Compound & Symmetry & System & Theory & Remark & Computed gap between filled and empty levels [eV] & Net spin moment of the cell [μB] & Largest spin moment on one atom [μB] \\
\hline
2H-MoS2 & P63/mmc & neutral Mo vacancy, under +2.4% of biaxial strain in the (0001) plane, 24-atom cell & PBEsol0 & doubtful: the moment doesn't fit the electron count, so bands are partly filled on this k-mesh & 0.000 & 1.5 & 0.178 \\